Computed values

Cu2CdHfS2Se2 in Fmm2 | SevenNet-0 (machine-learned potential) | min. optical phonon freq. at Γ (imag. as negative) 40.05 1/cm
TaTi3CN in Imm2 | PBEsol | min. optical phonon freq. at Γ (imag. as negative) 159.0 1/cm